DFT results

Compound  Symmetry  Method  Remark  Result
lithium tantalum selenide (Li5Ta6Se12)  P31m  r2SCAN  -  K0 65 GPa
Cs2Co6Ni9In13Sb4  R-3m  r²SCAN+rVV10  the magnetic order is undecided  total magnetic moment per atom 0.2 μ_B/atom